According to r2SCAN, VNi2Ga on CdS(0001) has an interfacial energy per unit area (γ_int) of 0.44 J/m².

At the r2SCAN level, InP (001) with a VRh₃ overlayer shows an interfacial energy per unit area (γ_int) of 0.02 J/m².

According to r2SCAN, H-terminated diamond (110) with a CrB overlayer has an interfacial energy per unit area (γ_int) of 2.75 J/m².

According to r2SCAN, Pt3In on ZnS(001) has an interfacial energy per unit area (γ_int) of 1.05 J/m².

According to r2SCAN, Ge (001) with a Mo₈P₅ overlayer has an interfacial energy per unit area (γ_int) of 1.16 J/m².

According to r2SCAN, ScRh3 on 6H-SiC(0001) has an interfacial energy per unit area (γ_int) of 0.38 J/m².

At the r2SCAN level, diamond (001) with a Nb₂AlC overlayer shows an interfacial energy per unit area (γ_int) of 2.71 J/m².

According to r2SCAN, Ge (111) with a TaB₂ overlayer has an interfacial energy per unit area (γ_int) of 1.24 J/m².

According to r2SCAN, 4H-SiC (000-1) with a Hf₂Ga₃ overlayer has an interfacial energy per unit area (γ_int) of 1.58 J/m².

According to r2SCAN, Ge (001) with a La₄Rh₃ overlayer has an interfacial energy per unit area (γ_int) of -0.49 J/m².

According to r2SCAN, ZnSe (001) with a Dy overlayer has an interfacial energy per unit area (γ_int) of -3.36 J/m².

According to r2SCAN, Ta2Ni on Si(001) has an interfacial energy per unit area (γ_int) of 0.33 J/m².